| Crystal | Symmetry | Case | Method | Remark | Formation energy [eV per atom] |
|---|---|---|---|---|---|
| NbLiO2S | Cc, monoclinic | - | GGA-PBE | doubtful: it includes the strain energy of another functional's geometry | -1.91 |
| SrReSbBi | I4/mmm, tetragonal | - | MACE-MPA-0 (machine-learned potential) | doubtful: it relaxed to a cell whose proportions differ from the given one's by over 8% | 0.02 |
| La2Sc2InN5 | C2/m | - | PET-OMat-S (machine-learned potential) | - | -1.18 |
| W2S3Se | P-6m2, hexagonal | P-6m2 chemical order, 20% hetero-pairs | PBE+D3(BJ) | - | -0.84 |
| VTa5C2N4 | Cm, monoclinic | - | PET-OMat-S (machine-learned potential) | - | -0.88 |
| zirconium vanadium nitride (Zr2V3N5) | R-3m, rhombohedral | - | GGA-PBEsol | - | -1.38 |
| magnesium zinc oxide (MgZn2O3) | P3m1, trigonal | P3m1 chemical order, 33% hetero-pairs | GGA-PBE | doubtful: it includes the strain energy of another functional's geometry | -1.81 |
| Ga2InBP4 | P3m1, trigonal | - | GGA-PBE | - | -0.14 |
| ZrSr2CP4 | C2/m, monoclinic | - | GGA-PBE | - | -0.11 |
| Li4In2GaBi intermetallic | R-3m, rhombohedral | - | MACE-MPA-0 (machine-learned potential) | - | -0.30 |
| In6AlGaP8 | Amm2 | - | rSCAN | doubtful: it includes the strain energy of another functional's geometry | -0.08 |
| HfNb3O8 | Immm | - | GGA-PBEsol | - | -2.84 |